Simulation summary

r2SCAN molecular dynamics run on initially bare Al(110), then modified (added Br: 6.7 per nm²), recoil ejection of AlBr from the surface, kick along the outward normal to the group AlBr as a whole with ligands that it shared with its neighbours, which has 7 Al-Al, 1 Al-Br and 1 Br-Al bonds to the surface and whose Al lies 2.24 Å below the highest atom, 0.90 nm² cell at 0 K, one trajectory after a recoil of 3.651 eV finished: AlBr kinetic energy perpendicular to the surface at 195.98 fs = 0.80 eV, AlBr kinetic energy perpendicular to the surface at 246.62 fs = 0.46 eV, AlBr kinetic energy perpendicular to the surface at 305.06 fs = 0.33 eV